First-principles data

Al2SrSi2 (P-3m1)
functional: optB86b-vdW
near-Fermi-level density of states (DOS, window half-width ≈ 0.2 eV): 0.129 states/eV per atom